Simulation summary

According to PBEsol, the (0001) surface of NbCo2Ni in R-3m (18.5 Å film) has a WF of 4.98 eV.

At the HSE06 level, the tetragonal MnZrGe₂ (101) surface in P4/nmm (10.4 Å slab) shows a WF of 4.69 eV.

At the PBEsol level, the monoclinic Ag₂W₅ (110) surface in C2/m (4.4 Å slab) shows a WF of 4.54 eV.

At the EV93 level, Bi_Sn in a sheet of SnGeSe₄ (sublattice concentration 1/4) shows a WF of 5.47 eV.

According to PBEsol, a (100)-oriented slab of Hg₅Mn₂ (~10 Å thick) has a WF of 4.28 eV.

According to HSEsol, the hexagonal Co₃VZr₂ (10-10) surface in P6₃/mmc (8.7 Å slab) has a WF of 3.53 eV.

According to optB88-vdW, the cubic AlCuPt (110) surface in F-43m (4.1 Å slab) has a WF of 4.87 eV.

According to HSE06, the orthorhombic Al₄CuNi₄Pt (010) surface in Amm2 (5.7 Å slab) has a WF of 4.68 eV.

According to HSE06, the cubic FeMoV₂ (110) surface in Fm-3m (6.2 Å slab) has a WF of 4.79 eV.

At the r2SCAN level, the trigonal Ga₂Cu₂ScMg (11-20) surface in P-3m1 (8.5 Å slab) shows a WF of 4.19 eV.

At the r2SCAN level, the (001) surface of ZrTiSi in I4/mmm (7.3 Å film) shows a WF of 3.18 eV.

At the r2SCAN level, the tetragonal Cu₄Y (001) surface in I4/mmm (8.9 Å slab) shows a WF of 3.48 eV.

At the r2SCAN level, a (100)-oriented slab of In₅Ti₂ (~10 Å thick) (remark: doubtful: the cells may be in different spin or electronic states, so their differences needn't come from the stated change) shows a WF of 3.88 eV.

According to r2SCAN+D3(BJ), a sheet of Li2HOCl in P4mm (5 layers) (remark: doubtful) has a WF of 8.88 eV.

At the r2SCAN+rVV10 level, the hexagonal Al₃Ni₂CoZr₃ (10-10) surface in P-62m (5.9 Å slab) shows a WF of 3.62 eV.

At the HSE06 level, the rhombohedral Cu₄BaAs₂ (10-10) surface in R-3m (3.6 Å slab) shows a WF of 3.48 eV.

At the PBEsol level, the (100) surface of RhCu2In in I-4m2 (7.8 Å film) shows a WF of 4.53 eV.

At the r2SCAN level, the orthorhombic Ag₂Pd (100) surface in Pnma (11.5 Å slab) shows a WF of 4.42 eV.

At the HSE12s level, the cubic AlLa₂Mg (110) surface in Fm-3m (5.4 Å slab) shows a WF of 3.00 eV.

According to LDA, the rhombohedral InHfSe₂ (11-20) surface in R3m (5.4 Å slab) has a WF of 4.28 eV.

At the optB88-vdW level, the tetragonal PdRh₂Ru (110) surface in P4/mmm (3.8 Å slab) shows a WF of 5.09 eV.

At the WC level, Al_Pt in a sheet of PtSnHfS₆ (sublattice concentration 1/4) shows a WF of 6.66 eV.

According to BEEF-vdW, a (110) film of Zr4FeAg (about 9 Å thick, with Ti for the outermost Zr) has a WF of 3.47 eV.

According to r2SCAN-L, the tetragonal Al₃ZnRu₂ (110) surface in P4/mmm (8.8 Å slab) has a WF of 4.54 eV.

At the LDA level, a 2D form of triclinic antimony phosphide in P-1 (1L) (remark: doubtful) shows a WF of 4.71 eV.

According to HISS, the orthorhombic AuPt₅Ca₆ (001) surface in Immm (14.7 Å slab) has a WF of 2.96 eV.

According to PBEsol, the orthorhombic NiRu₄ (010) surface in Immm (7.4 Å slab) has a WF of 5.10 eV.

According to r2SCAN, the orthorhombic RhTiSi (100) surface in Pnma (12.4 Å slab) has a WF of 3.37 eV.

At the N12 level, the monoclinic CoTa₅ (100) surface in C2/m (14.4 Å slab) shows a WF of 3.76 eV.

At the PBEsol level, the tetragonal Mo₄VSi₃ (101) surface in I4/mcm (8.6 Å slab) shows a WF of 4.41 eV.

According to HSE06, the orthorhombic Ru₂YCP (100) surface in Cmcm (7.5 Å slab) has a WF of 4.04 eV.

According to BLYP, the hexagonal In₃Cu₂RhMg₃ (10-10) surface in P-62m (13.1 Å slab) has a WF of 3.43 eV.